Calculated properties

At the PET-MAD-S 1.6 (machine-learned potential) level, Sn5S3Te2 (Immm) shows an atomic volume of 28 Å³ per atom.

According to PET-OMat-S (machine-learned potential), Rh₂AlInO₈ (P-1, #2) has an atomic volume of 11 Å³ per atom.